Computed values

We ran r2SCAN+rVV10 on I2 O1 Th1 [R3m] and found that its ρ is 7.24 g cm⁻³, its decomposition energy (negative if stable) is -34 meV per atom and its E_coh per atom is 5.55 eV atom⁻¹.